Relaxed structures from a DFT study of interstitial H near the interface of HfO2/SiO2 on Si(110)

They can include metastable forms and reference structures, such as a clean host or a free molecule. Learned potentials proposed many of the starting structures, and made any amorphous part.

A periodic cell (H5Hf34O130Si122, net moment 1 μB), relaxed in r2SCAN:
291
Lattice="10.8885 0 0 0 11.549 0 -0.6497 0.8591 35.8661" pbc="T T T"
Si 2.409 5.852 0.162
Si 2.551 9.867 0.242
Si 6.766 3.961 0.332
Si 8.028 5.999 0.26
Si 1.189 7.91 0.311
Si 6.719 7.974 0.251
Si 7.913 10.035 0.337
Si 1.236 0.229 0.547
Si 6.505 0.374 0.519
Si 8.107 2.049 0.512
Si 2.595 2.135 0.46
Si 1.114 3.94 0.529
Si 3.935 5.963 2.074
Si 5.315 7.909 2.176
Si 3.896 9.801 2.217
Si 5.366 4.07 2.263
Si 9.345 5.978 2.26
Si 10.731 7.916 2.276
Si 9.334 9.851 2.27
Si 5.191 0.206 2.4
Si 10.769 0.17 2.436
Si 9.44 2.098 2.414
Si 3.943 2.182 2.366
Si 10.701 4.053 2.437
Si 2.593 5.987 4.104
Si 6.65 0.186 4.246
Si 6.672 4.073 4.22
Si 8.02 5.997 4.2
Si 1.195 7.894 4.204
Si 6.628 7.892 4.156
Si 2.575 9.797 4.191
Si 8.006 9.809 4.22
Si 1.253 0.187 4.287
Si 7.998 2.118 4.265
Si 2.552 2.157 4.257
Si 1.212 4.088 4.3
Si 3.948 2.139 6.146
Si 5.289 4.071 6.122
Si 3.91 5.979 6.086
Si 9.365 5.99 6.138
Si 5.284 7.885 6.086
Si 10.747 7.896 6.149
Si 3.949 9.811 6.118
Si 5.294 0.199 6.158
Si 10.75 0.195 6.162
Si 9.381 2.128 6.192
Si 10.728 4.07 6.216
Si 9.372 9.816 6.16
Si 1.293 0.195 8.01
Si 7.986 5.987 8.04
Si 6.604 7.889 8.023
Si 6.647 0.206 8.085
Si 2.6 2.147 8.072
Si 8.004 2.148 8.122
Si 1.211 4.052 8.142
Si 6.631 4.058 8.053
Si 2.58 5.966 8.067
Si 1.231 7.906 8.066
Si 2.612 9.811 8.066
Si 7.978 9.797 8.084
H 9.607 0.224 8.447
Si 10.591 11.733 9.735
Si 9.402 5.999 9.913
Si 3.901 2.143 10.028
Si 5.311 4.035 10.006
Si 3.914 5.933 10.035
Si -0.132 7.901 9.982
Si 5.25 7.882 9.953
Si 3.92 9.825 10.04
Si 9.326 9.759 10.021
Si 5.272 11.755 9.994
Si 9.382 2.184 10.056
Si -0.154 4.095 10.085
Si 1.078 11.736 11.704
Si 2.343 2.165 11.83
Si 6.841 4.031 11.82
Si 8.088 5.998 11.818
Si 6.688 7.868 11.791
Si 1.244 7.865 11.887
Si 6.664 11.773 11.882
Si 8.094 2.071 12.014
Si 2.551 5.946 11.997
Si 8.012 9.812 11.979
Si 2.498 9.855 11.956
Si 1.032 4.083 12.138
Si 5.346 4.095 13.534
Si 5.132 0.441 13.626
Si 3.798 2.335 13.593
Si 5.363 8.004 13.684
Si 4.075 9.928 13.746
Si -0.151 11.714 13.688
Si 4.056 6.008 13.821
Si 9.283 6 13.824
Si -0.071 7.785 13.798
Si 9.485 9.684 13.859
Si 9.219 1.908 14.129
Si 10.45 3.997 14.167
O 1.228 11.857 14.645
H 5.814 0.714 14.894
H 8.289 6.219 14.913
O 6.353 8.348 14.95
O 3.245 2.775 15.122
O 5.601 3.929 15.204
O 0.848 7.809 15.198
O 3.482 5.468 15.306
O 8.761 9.329 15.309
O 8.235 1.486 15.412
O 3.843 9.694 15.375
O 0.268 4.234 15.669
Si 4.074 4.016 15.847
Si 7.269 9.231 15.938
O 6.842 10.792 16.108
Si 1.249 11.549 16.223
O 0.425 10.165 16.382
Si 7.608 0.586 16.632
Si 0.918 8.634 16.578
Si 3.438 9.924 16.903
O 2.696 11.369 16.912
O 0.502 1.169 16.99
Si -0.12 4.508 17.205
O 2.407 8.698 17.214
O 4.024 3.903 17.437
O 9.414 5.396 17.357
O 7.172 8.488 17.354
O 6.522 1.413 17.531
O 8.785 11.651 17.641
O -0.064 8.032 17.684
O 10.419 3.175 18.047
O 1.073 5.261 18.006
O 4.524 9.942 18.104
Si 0.477 1.928 18.395
O 7.053 5.884 18.639
Si 8.644 5.76 18.709
O 1.935 2.311 19.009
Si 6.509 1.804 19.113
O 8.981 7.335 19.171
Hf 6.85 7.937 19.187
Si 10.479 8.01 19.241
O 7.308 3.167 19.342
Hf 3.646 3.717 19.357
Hf 9.119 11.138 19.499
O -0.107 1.006 19.631
Si 1.257 5.557 19.612
O 4.77 7.912 19.661
Si 4.224 9.49 19.656
O 5 2.06 19.755
O 2.844 5.591 19.853
O 7.712 9.625 19.883
O 7.256 0.615 19.976
O 0.592 6.997 19.995
O 10.379 9.451 19.973
O 9 4.989 20.091
O 2.728 9.808 20.126
O 0.585 4.377 20.484
O 5.024 4.779 20.502
Hf 7 4.552 20.728
O 5.226 10.127 20.752
O 6.701 6.721 21.013
Hf 1.611 1.466 21.072
O 2.993 2.962 21.144
Hf 4.485 6.639 21.414
O 9.035 11.299 21.537
Hf 6.911 10.766 21.61
O 3.178 12.034 21.787
Hf 10.099 4.666 21.927
Hf 4.59 2.11 21.986
O 3.085 7.967 22.015
O 0.724 11.203 21.99
O 6.392 3.061 22.059
O 9.547 7.445 22.088
Hf 2.489 10 22.139
Hf 9.994 9.434 22.231
O 8.076 5.027 22.534
O 7.797 9.211 22.597
O 5.658 12.013 22.628
O 9.449 2.877 22.68
O 1.017 2.166 22.827
O 3.402 5.577 22.798
Hf 7.735 7.128 22.813
O 0.946 8.785 22.947
O 0.522 5.551 23
O 5.605 7.408 23.101
Hf 10.14 0.883 23.23
Hf 1.784 6.984 23.456
O 3.757 2.894 23.728
Hf 7.583 2.917 23.747
O 3.787 10.024 23.756
O 8.235 0.981 23.893
O 9.793 10.493 23.893
O 5.982 4.691 24.443
Hf 4.015 4.837 24.536
Hf 4.881 8.497 24.621
O 6.292 10.13 24.623
Hf 4.975 11.682 24.579
Hf 1.908 2.297 24.744
O 6.05 1.884 24.79
O 8.338 6.743 24.754
O 3.333 7.129 24.834
O 0.188 1.149 25.011
O 3.132 0.77 25.258
O 2.078 4.28 25.271
O 0.686 6.816 25.363
Hf 8.282 10.545 25.406
O 7.963 3.527 25.645
Hf 7.155 5.454 26.012
O 5.866 7.089 25.998
O 9.728 9.231 26.008
Hf 9.8 7.35 26.123
O 8.871 12.035 26.489
O 3.891 5.42 26.648
O 4.515 9.244 26.603
O 5.28 11.814 26.639
Hf 6.449 2.351 26.736
Hf 1.748 5.681 26.805
O 1.598 2.05 26.885
Hf -0.106 12.069 27.05
O 7.375 9.821 27.063
O 4.4 2.572 27.173
O 8.581 6.147 27.332
Hf 3.259 0.798 27.411
O 6.23 4.285 27.398
O 1.741 10.842 27.378
Hf 4.463 7.343 27.462
O 0.141 4.667 27.565
O 2.451 7.552 27.608
Hf 5.739 10.205 27.924
O -0.118 7.413 27.985
Hf 1.122 9.045 28.262
Hf 4.396 4.18 28.416
O 6.802 1.678 28.529
O -0.429 1.752 28.49
O 2.458 4.56 28.475
O -0.508 10.449 28.466
Hf 1.037 3.045 28.701
O 5.368 8.501 28.942
Hf 9.773 5.675 28.977
O 4.901 6.058 29.029
O 4.301 11.439 29.015
O 2.638 1.836 29.26
O 8.019 11.304 29.621
O 8.254 4.627 29.73
Si 9.478 10.63 29.81
Si 7.303 1.171 29.965
O 0.194 4.341 30.13
O 1.729 8.974 30.076
O 4.687 3.293 30.306
O 9.141 9.16 30.288
Hf 4.106 1.141 30.591
O 8.345 2.193 30.631
O 9.753 6.748 30.644
Hf 5.354 7.209 30.64
O 6.032 0.913 30.923
O -0.507 11.455 30.862
Si 8.173 3.744 31.074
O 7.221 7.499 31.069
Si 8.778 7.895 31.199
O 3.989 8.399 31.368
Si 2.394 8.478 31.487
O 0.417 2.296 31.613
Si 0.053 3.884 31.698
Si 5.189 4.04 31.71
O 4.813 5.585 31.712
O 6.787 3.901 31.882
O 1.803 7.021 31.88
Si -0.239 0.88 32.107
O 9.393 4.08 32.112
O 3.28 11.759 32.106
O 1.11 4.64 32.658
O 9.02 8.359 32.732
O 1.989 9.487 32.673
O 4.423 3.082 32.801
O 9.272 1.109 32.917
Si 2.269 11.012 33.126
O 0.844 11.763 33.087
Si 1.295 6.185 33.158
O -0.173 6.624 33.643
Si 9.595 7.689 34.064
Si 4.357 3.049 34.433
Si 8.972 1.157 34.496
O 2.281 6.405 34.45
O 2.748 10.948 34.686
O 8.146 2.495 34.913
O 2.813 3.063 34.912
O 5.12 4.402 34.93
O 8.428 6.897 34.857
H 5.162 8.809 34.928
O 8.204 11.331 34.907
O 5.039 1.683 34.995
O -0.617 8.837 34.986
O -0.488 1.28 35.204
H -0.484 4.624 35.258

A periodic cell (H5Hf34O130Si122, net moment 1 μB), relaxed in r2SCAN:
291
Lattice="10.8885 0 0 0 11.549 0 -0.6497 0.8591 35.8661" pbc="T T T"
Si 2.391 5.853 0.158
Si 6.699 7.969 0.245
Si 2.535 9.864 0.24
Si 6.747 3.957 0.326
Si 8.009 5.994 0.258
Si 1.17 7.909 0.309
Si 7.892 10.031 0.323
Si 1.219 0.225 0.545
Si 6.486 0.371 0.507
Si 8.09 2.045 0.493
Si 2.574 2.134 0.451
Si 1.097 3.941 0.522
Si 3.914 5.961 2.069
Si 5.294 7.906 2.171
Si 3.874 9.8 2.214
Si 5.343 4.067 2.255
Si 9.325 5.974 2.256
Si 10.71 7.912 2.271
Si 9.318 9.85 2.255
Si 5.17 0.204 2.386
Si 10.755 0.167 2.439
Si 9.426 2.096 2.391
Si 3.919 2.178 2.361
Si 10.685 4.052 2.432
Si 2.576 5.985 4.101
Si 6.613 7.89 4.146
Si 6.629 0.185 4.228
Si 7.978 2.117 4.232
Si 6.65 4.068 4.21
Si 8 5.991 4.197
Si 1.175 7.889 4.198
Si 2.553 9.793 4.189
Si 7.985 9.807 4.2
Si 1.231 0.185 4.3
Si 2.53 2.157 4.257
Si 1.191 4.087 4.301
Si 5.263 0.197 6.133
Si 5.269 4.065 6.116
Si 3.906 5.985 6.076
Si 9.352 5.988 6.13
Si 5.279 7.89 6.082
Si 10.734 7.893 6.146
Si 3.93 9.806 6.111
Si 9.352 9.81 6.136
Si 10.709 0.195 6.164
Si 3.916 2.136 6.152
Si 9.345 2.131 6.164
Si 10.711 4.067 6.223
Si 6.612 4.062 8.049
Si 7.982 5.985 8.038
Si 6.601 7.89 8.023
Si 1.226 11.722 8.032
Si 6.605 0.195 8.056
Si 2.558 2.129 8.078
Si 7.946 2.131 8.066
Si 1.205 4.064 8.148
Si 2.585 5.966 8.056
Si 1.23 7.901 8.056
Si 2.592 9.814 8.056
Si 7.967 9.808 8.058
H 10.502 2.119 8.605
Si 9.473 2.142 9.88
Si 9.399 6.022 9.914
Si 10.706 11.671 9.88
Si 3.89 2.141 10.021
Si 5.305 4.032 10.006
Si 3.914 5.937 10.03
Si -0.129 7.922 9.97
Si 5.246 7.889 9.953
Si 3.908 9.828 10.035
Si 9.333 9.795 9.983
Si 5.265 11.754 9.984
Si -0.145 4.135 10.098
Si 6.873 4.016 11.794
Si 8.086 6.006 11.814
Si 6.692 7.878 11.787
Si 1.12 11.737 11.766
Si 6.691 11.779 11.846
Si 2.363 2.177 11.85
Si 1.245 7.875 11.887
Si 8.144 2.059 11.975
Si 2.555 5.949 11.995
Si 8.031 9.818 11.953
Si 2.524 9.851 11.979
Si 1.035 4.085 12.153
Si 5.388 4.085 13.527
Si 5.171 0.445 13.601
Si 3.834 2.337 13.594
Si 5.381 8.006 13.69
Si -0.128 11.718 13.718
Si 4.084 6.002 13.804
Si 9.283 6.004 13.821
Si -0.07 7.789 13.799
Si 4.108 9.932 13.755
Si 9.494 9.693 13.853
Si 9.227 1.904 14.127
Si 10.447 3.999 14.169
O 1.244 11.852 14.683
H 5.871 0.723 14.858
H 8.289 6.222 14.91
O 6.365 8.333 14.965
O 3.292 2.77 15.129
O 5.642 3.939 15.199
O 0.85 7.811 15.198
O 3.516 5.463 15.291
O 8.762 9.34 15.299
O 8.245 1.482 15.413
O 3.875 9.741 15.387
O 0.266 4.235 15.671
Si 4.115 4.018 15.846
Si 7.277 9.232 15.942
O 6.841 10.791 16.111
Si 1.251 11.541 16.258
O 0.428 10.155 16.411
Si 7.612 0.584 16.633
Si 0.933 8.626 16.584
Si 3.454 9.93 16.914
O 0.492 1.163 17.01
O 2.692 11.364 16.957
Si -0.121 4.51 17.207
O 2.432 8.689 17.198
O 4.056 3.914 17.436
O 9.415 5.401 17.357
O 7.191 8.496 17.361
O 6.528 1.416 17.532
O 8.785 11.646 17.646
O -0.035 8.014 17.695
O 10.413 3.179 18.049
O 1.074 5.257 18.012
O 4.54 9.94 18.114
Si 0.472 1.936 18.405
O 7.057 5.888 18.642
Si 8.648 5.764 18.711
O 1.935 2.319 19.008
Si 6.514 1.804 19.115
O 8.987 7.338 19.172
Hf 6.854 7.94 19.191
Si 10.488 8.006 19.249
O 7.313 3.167 19.346
Hf 3.653 3.719 19.352
Hf 9.121 11.136 19.503
O -0.11 1.017 19.645
Si 1.258 5.549 19.619
O 4.775 7.91 19.665
Si 4.231 9.489 19.665
O 5.004 2.061 19.754
O 2.845 5.587 19.854
O 7.717 9.625 19.895
O 7.258 0.614 19.979
O 0.591 6.987 20.01
O 10.386 9.45 19.975
O 9.004 4.992 20.092
O 2.732 9.807 20.125
O 0.586 4.367 20.489
O 5.027 4.781 20.501
Hf 7.003 4.555 20.728
O 5.23 10.122 20.765
O 6.705 6.723 21.016
Hf 1.613 1.474 21.073
O 2.997 2.966 21.141
Hf 4.487 6.64 21.416
O 9.038 11.297 21.541
Hf 6.915 10.769 21.62
O 3.178 12.037 21.787
Hf 10.1 4.664 21.93
Hf 4.591 2.112 21.984
O 3.088 7.968 22.017
O 0.726 11.208 21.993
O 6.393 3.064 22.061
O 9.547 7.448 22.093
Hf 2.489 10.003 22.138
Hf 9.996 9.436 22.237
O 8.077 5.028 22.535
O 7.8 9.215 22.612
O 5.657 12.016 22.63
O 9.447 2.877 22.686
O 1.016 2.172 22.827
O 3.401 5.578 22.798
Hf 7.736 7.128 22.817
O 0.948 8.787 22.948
O 0.521 5.552 23.001
O 5.605 7.406 23.103
Hf 10.14 0.884 23.229
Hf 1.783 6.985 23.456
O 3.757 2.894 23.728
Hf 7.581 2.915 23.75
O 3.783 10.026 23.757
O 8.23 0.976 23.885
O 9.801 10.497 23.898
O 5.98 4.688 24.446
Hf 4.014 4.837 24.535
Hf 4.878 8.498 24.619
O 6.285 10.133 24.623
Hf 4.966 11.685 24.578
Hf 1.904 2.301 24.743
O 6.051 1.881 24.796
O 8.337 6.731 24.755
O 3.331 7.129 24.835
O 0.184 1.158 25.011
O 3.124 0.773 25.256
O 2.077 4.283 25.27
O 0.684 6.817 25.363
Hf 8.275 10.546 25.402
O 7.961 3.524 25.648
Hf 7.15 5.452 26.015
O 5.865 7.09 25.998
O 9.709 9.222 26.003
Hf 9.795 7.343 26.124
O 8.869 12.038 26.481
O 3.89 5.42 26.648
O 4.508 9.244 26.598
O 5.263 11.813 26.637
Hf 6.447 2.346 26.741
Hf 1.745 5.682 26.804
O 1.595 2.055 26.885
Hf -0.111 12.075 27.048
O 7.368 9.838 27.068
O 4.399 2.571 27.179
O 8.574 6.146 27.335
Hf 3.25 0.801 27.411
O 6.231 4.278 27.405
O 1.736 10.844 27.374
Hf 4.457 7.345 27.458
O 0.137 4.672 27.564
O 2.444 7.553 27.605
Hf 5.727 10.211 27.922
O -0.126 7.417 27.989
Hf 1.116 9.047 28.261
Hf 4.393 4.184 28.415
O 6.804 1.641 28.522
O -0.437 1.76 28.486
O 2.453 4.563 28.475
O -0.511 10.456 28.461
Hf 1.033 3.048 28.701
O 5.352 8.507 28.939
Hf 9.767 5.675 28.98
O 4.899 6.062 29.026
O 4.291 11.442 29.017
O 2.63 1.839 29.262
O 8.247 4.626 29.73
O 8.024 11.291 29.654
Si 9.493 10.633 29.817
Si 7.301 1.159 29.969
O 0.187 4.341 30.131
O 1.73 8.979 30.072
O 4.687 3.296 30.302
O 9.191 9.157 30.3
Hf 4.099 1.144 30.593
O 8.338 2.193 30.626
Hf 5.35 7.217 30.635
O 9.745 6.737 30.653
O 6.025 0.914 30.923
O -0.484 11.465 30.857
O 7.219 7.525 31.04
Si 8.166 3.742 31.074
Si 8.779 7.897 31.197
O 3.984 8.401 31.37
Si 2.389 8.483 31.484
O 0.419 2.301 31.621
Si 0.047 3.888 31.7
Si 5.185 4.042 31.706
O 4.817 5.589 31.707
O 6.782 3.897 31.885
O 1.795 7.027 31.877
Si -0.234 0.884 32.11
O 9.386 4.077 32.113
O 3.276 11.762 32.11
O 1.102 4.648 32.658
O 8.993 8.352 32.737
O 1.981 9.493 32.669
O 4.408 3.086 32.792
O 9.269 1.102 32.91
Si 2.266 11.014 33.129
O 0.843 11.771 33.1
Si 1.285 6.193 33.155
O -0.183 6.63 33.64
Si 9.577 7.686 34.066
Si 4.339 3.049 34.424
O 2.27 6.412 34.448
Si 8.95 1.15 34.484
O 2.743 10.941 34.69
O 8.121 2.49 34.89
O 2.795 3.061 34.904
O 5.101 4.402 34.923
O 8.417 6.888 34.86
H 5.142 8.802 34.923
O 8.174 11.326 34.886
O 5.021 1.682 34.983
O 10.25 8.839 34.985
O -0.523 1.27 35.216
H -0.505 4.627 35.254

A periodic cell (H5Hf34O130Si122, charge +1), relaxed in r2SCAN:
291
Lattice="10.8885 0 0 0 11.549 0 -0.6497 0.8591 35.8661" pbc="T T T"
Si 2.394 5.849 0.14
Si 8.015 5.996 0.242
Si 6.703 7.97 0.231
Si 2.537 9.866 0.222
Si 6.753 3.96 0.322
Si 1.178 7.908 0.294
Si 7.893 10.031 0.316
Si 2.574 2.134 0.443
Si 1.222 0.225 0.534
Si 6.488 0.374 0.504
Si 8.092 2.047 0.494
Si 1.097 3.94 0.513
Si 3.919 5.962 2.056
Si 9.332 5.976 2.244
Si 5.292 7.912 2.152
Si 3.875 9.803 2.2
Si 9.328 9.842 2.242
Si 5.348 4.069 2.253
Si 10.724 7.909 2.26
Si 5.171 0.206 2.385
Si 10.759 0.164 2.429
Si 9.432 2.094 2.395
Si 3.922 2.182 2.355
Si 10.69 4.051 2.426
Si 2.586 5.991 4.089
Si 6.599 7.899 4.13
Si 6.654 0.173 4.209
Si 7.985 2.117 4.239
Si 2.528 2.151 4.248
Si 6.656 4.07 4.205
Si 7.983 6.007 4.166
Si 1.18 7.892 4.192
Si 2.565 9.789 4.18
Si 8 9.797 4.185
Si 1.241 0.177 4.282
Si 1.206 4.096 4.29
Si 5.315 0.157 6.125
Si 10.722 0.199 6.138
Si 3.993 2.103 6.083
Si 5.296 4.064 6.126
Si 3.911 5.97 6.065
Si 9.307 6.036 6.106
Si 5.283 7.882 6.081
Si 10.736 7.906 6.135
Si 3.932 9.797 6.109
Si 9.349 9.819 6.134
Si 9.355 2.131 6.174
Si 10.649 4.114 6.153
H 1.743 2.988 7.901
Si 7.976 5.995 8.04
Si 6.597 7.896 8.025
Si 1.201 11.654 8.026
Si 6.632 0.199 8.071
Si 2.799 1.816 8.067
Si 7.993 2.13 8.102
Si 6.637 4.054 8.058
Si 2.617 6.012 8.066
Si 1.209 7.905 8.063
Si 2.605 9.783 8.067
Si 7.977 9.807 8.065
Si 0.978 4.36 8.15
Si 9.38 6.028 9.923
Si 10.698 11.728 9.884
Si 9.389 2.115 10.014
Si 5.323 4.04 10.009
Si -0.139 7.927 9.986
Si 5.251 7.888 9.959
Si 9.341 9.819 9.987
Si 5.289 11.734 10.006
Si 3.927 2.135 10.087
Si 10.669 4.089 10.142
Si 3.917 5.933 10.055
Si 3.907 9.821 10.053
Si 6.856 4.022 11.823
Si 8.076 6.007 11.831
Si 6.694 7.886 11.793
Si 1.115 11.727 11.77
Si 2.343 2.169 11.863
Si 1.239 7.874 11.896
Si 6.679 11.767 11.893
Si 8.117 2.059 12
Si 2.544 5.951 12.006
Si 2.522 9.847 11.995
Si 8.041 9.821 11.966
Si 1.027 4.084 12.161
Si 5.362 4.103 13.54
Si 5.143 0.45 13.633
Si 3.817 2.35 13.606
Si 5.381 8.015 13.696
Si -0.126 11.719 13.728
Si 4.069 6.016 13.822
Si 9.28 6.007 13.835
Si -0.066 7.786 13.817
Si 4.1 9.931 13.778
Si 9.502 9.691 13.873
Si 9.226 1.902 14.143
Si 10.438 4 14.188
O 1.251 11.868 14.676
H 5.838 0.744 14.889
H 8.277 6.224 14.915
O 6.38 8.333 14.952
O 3.263 2.793 15.125
O 5.617 3.946 15.204
O 0.861 7.798 15.203
O 3.498 5.48 15.302
O 8.765 9.335 15.307
O 8.231 1.483 15.407
O 3.873 9.706 15.399
O 0.267 4.241 15.672
Si 4.091 4.031 15.861
Si 7.277 9.232 15.952
O 6.841 10.794 16.091
Si 1.261 11.544 16.254
O 0.443 10.153 16.375
Si 7.609 0.581 16.64
Si 0.934 8.624 16.591
Si 3.454 9.922 16.93
O 2.706 11.363 16.939
O 0.498 1.158 17.009
Si -0.121 4.513 17.216
O 2.427 8.688 17.214
O 4.037 3.916 17.443
O 9.412 5.399 17.352
O 7.181 8.495 17.362
O 6.523 1.411 17.531
O 8.788 11.64 17.636
O -0.053 8.028 17.689
O 10.416 3.173 18.04
O 1.074 5.266 18.007
O 4.543 9.94 18.122
Si 0.475 1.931 18.409
O 7.053 5.89 18.633
Si 8.643 5.762 18.71
O 1.936 2.313 19.01
Si 6.51 1.803 19.119
O 8.985 7.336 19.169
Hf 6.851 7.936 19.203
Si 10.482 8.01 19.249
O 7.309 3.167 19.338
Hf 3.651 3.72 19.371
Hf 9.117 11.136 19.507
O -0.113 1.012 19.641
Si 1.26 5.557 19.617
O 4.774 7.909 19.668
Si 4.233 9.487 19.676
O 5.001 2.059 19.755
O 2.846 5.59 19.853
O 7.716 9.625 19.89
O 7.257 0.612 19.976
O 0.596 6.997 19.999
O 10.383 9.454 19.972
O 9.002 4.987 20.086
O 2.734 9.811 20.129
O 0.585 4.374 20.48
O 5.029 4.781 20.506
Hf 7.004 4.55 20.731
O 5.235 10.118 20.773
O 6.711 6.722 21.012
Hf 1.614 1.464 21.078
O 2.996 2.963 21.147
Hf 4.491 6.641 21.427
O 9.038 11.297 21.539
Hf 6.918 10.769 21.629
O 3.182 12.035 21.794
Hf 10.102 4.663 21.929
Hf 4.593 2.111 21.995
O 3.091 7.969 22.019
O 0.727 11.204 21.992
O 6.397 3.06 22.059
O 9.553 7.446 22.087
Hf 2.493 10.001 22.147
Hf 10.001 9.435 22.238
O 8.081 5.027 22.533
O 7.805 9.211 22.606
O 5.66 12.016 22.633
O 9.45 2.876 22.684
O 1.019 2.169 22.827
O 3.404 5.577 22.8
Hf 7.743 7.126 22.817
O 0.525 5.549 22.999
O 0.951 8.785 22.951
O 5.612 7.404 23.102
Hf 10.142 0.884 23.234
Hf 1.786 6.982 23.46
O 3.76 2.895 23.73
Hf 7.585 2.914 23.751
O 3.789 10.023 23.762
O 8.233 0.976 23.886
O 9.799 10.495 23.897
O 5.986 4.689 24.444
Hf 4.019 4.838 24.54
Hf 4.886 8.496 24.623
O 6.294 10.13 24.622
Hf 4.974 11.682 24.582
Hf 1.909 2.301 24.745
O 6.053 1.882 24.796
O 8.344 6.738 24.756
O 3.337 7.127 24.837
O 0.187 1.155 25.012
O 3.131 0.772 25.257
O 2.082 4.283 25.273
O 0.688 6.817 25.363
Hf 8.283 10.543 25.408
O 7.967 3.524 25.647
Hf 7.157 5.451 26.014
O 5.87 7.087 25.999
O 9.729 9.23 26.011
Hf 9.802 7.349 26.125
O 8.869 12.038 26.487
O 4.518 9.242 26.601
O 5.276 11.811 26.64
Hf 6.455 2.347 26.74
O 3.894 5.42 26.65
Hf 1.749 5.684 26.806
O 1.6 2.052 26.884
Hf -0.107 12.071 27.049
O 7.377 9.825 27.068
O 4.404 2.569 27.176
O 8.581 6.148 27.335
Hf 3.257 0.798 27.408
O 6.235 4.28 27.402
O 1.741 10.842 27.374
Hf 4.465 7.343 27.461
O 0.141 4.668 27.564
O 2.453 7.554 27.608
Hf 5.739 10.207 27.922
O -0.115 7.411 27.989
Hf 1.124 9.046 28.258
Hf 4.397 4.182 28.411
O 6.804 1.656 28.529
O -0.427 1.752 28.492
O 2.458 4.564 28.477
O -0.506 10.453 28.463
Hf 1.039 3.046 28.693
O 5.361 8.505 28.944
Hf 9.773 5.673 28.974
O 4.905 6.059 29.029
O 4.298 11.438 29.016
O 2.638 1.839 29.259
O 8.026 11.296 29.646
O 8.253 4.627 29.732
Si 9.489 10.628 29.812
Si 7.304 1.163 29.971
O 0.193 4.334 30.131
O 1.734 8.982 30.074
O 4.691 3.294 30.302
O 9.172 9.153 30.288
Hf 4.106 1.141 30.583
O 8.344 2.192 30.632
Hf 5.356 7.215 30.634
O 9.757 6.736 30.653
O 6.03 0.914 30.928
O -0.489 11.45 30.864
Si 8.171 3.743 31.073
O 7.224 7.508 31.057
Si 8.783 7.89 31.189
O 3.99 8.399 31.376
Si 2.395 8.484 31.481
O 0.423 2.294 31.63
Si 0.05 3.881 31.696
Si 5.191 4.044 31.7
O 4.817 5.589 31.712
O 6.787 3.899 31.888
O 1.798 7.027 31.877
Si -0.233 0.877 32.106
O 9.391 4.074 32.117
O 3.274 11.768 32.108
O 1.103 4.642 32.661
O 9.013 8.355 32.728
O 1.986 9.488 32.673
O 4.416 3.091 32.795
O 9.269 1.102 32.909
Si 1.294 6.186 33.146
Si 2.266 11.015 33.118
O 0.837 11.763 33.108
O -0.165 6.63 33.662
Si 9.586 7.687 34.055
Si 4.343 3.052 34.418
O 2.284 6.398 34.445
Si 8.949 1.155 34.477
O 2.749 10.945 34.685
O 8.12 2.492 34.896
O 2.8 3.063 34.907
O 5.099 4.404 34.934
O 8.421 6.888 34.851
H 5.145 8.803 34.911
O 8.175 11.331 34.887
O 5.022 1.686 34.989
O 10.243 8.838 34.992
O -0.529 1.279 35.223
H -0.517 4.619 35.258
